Computed values

r²SCAN+rVV10 run on BiHgO3 in R3 finished: net magnetic moment = 0.00 μB/atom
DFT-HSE06 run on BaAg4Te3 in P4/mmm finished: calculated band gap = 0.84 eV
DFT-HSE06 run on Y2CS in P63/mmc finished: calculated least direct gap = 0.98 eV, calculated band gap with spin-orbit coupling = 0.65 eV
DFT-r2SCAN run on Al3BC in P6_3/mmc finished: net magnetic moment = 0.00 μB/atom